Computed values

palladium volume diffusion in crystalline fcc gold
functional: DFT (PBEsol)
remark: the same calculation in r2SCAN missed its lab check
total activation energy for diffusion: 1.75 eV

hydroxylated m-HfO2(-111) slab with 2.3 singly coordinated and 2.3 bridge-bonded OH groups per nm² of surface, surface Hf atom (bonded to 6 O, and to C of the adsorbate; 1.6 Å below the adsorbate-free surface's top heavy atom) beside intact adsorbed hexafluorobutadiene, 0.76 nm⁻² coverage
functional: PBEsol ΔSCF on r2SCAN+rVV10 geometries
remark: its lab check passed, but had no case like this; its calibration, in a metal, may not carry over; a bond of the surface opens; less sure for a transition metal in a compound
Hf 4f7/2 XPS peak position on a binding-energy scale zeroed at the adsorbate-free surface's vacuum level and calibrated with one measured line: 20.69 eV